Computed values

[HSE06 on r2SCAN geometries] low-density amorphous structure of InGaZnO₄ at 5.24 grams per cubic centimetre, O atom (neighbours Ga at 1.81 Å (which has 4 O), Ga at 1.89 Å (4 O), In at 2.19 Å (6 O); 2.63 Å from the defect) at an O vacancy (charge +1; the missing O was bonded to 2 Ga and 1 Zn; nearest metals Ga at 1.8 Å, Ga at 1.8 Å, Zn at 2.2 Å, Ga at 3.2 Å and In at 3.4 Å) (remark: not checked against measurements; a learned potential made the glass; this form is never the stable one in HSE06): ¹⁷O isotropic hyperfine coupling constant = -49.6 MHz, ¹⁷O hyperfine tensor eigenvalue closest to zero = -39.6 MHz, principal ¹⁷O hyperfine coupling constant of intermediate magnitude = -39.8 MHz, largest-magnitude principal component of the oxygen-17 hyperfine interaction = -69.4 MHz